Crystal; Space group; Functional; Result
Ca2MgRh4Ge3 (calcium magnesium rhodium germanide); P-4m2, #115; r2SCAN; "number of electrons in occupied 4d states per Rh atom 8.6; centroid of the occupied Rh 4d PDOS (EF = 0) -2.64 eV; number of electrons in occupied 4s states per Ge atom 1.5; centroid of the occupied Ge 4s PDOS (EF = 0) -9.29 eV; number of electrons in occupied 4p states per Ge atom 3.0; centroid of the occupied Ge 4p PDOS (EF = 0) -3.57 eV"
ZnNi3B4O10; P1; r²SCAN+U; "number of electrons in occupied 2p states per O atom 5.1; O 2p-band center vs. VBM (occupied states) -3.60 eV"
intermetallic La4PdGa; C2/c, #15; r2SCAN; "reflectance at 450 nm 59 %; reflectance at 550 nm 65 %; reflectance at 633 nm 64 %; reflectance at 650 nm 64 %"
Ca2GeS4; Ama2, #40; r²SCAN shifted to the HSE06 gap; "refractive index n (λ → ∞) 2.24; ε_inf 5.00; refractive index at 589 nm 2.33; long-wavelength birefringence 0.055; birefringence value (Δn) at λ = 589 nm 0.061; Abbe coefficient 19"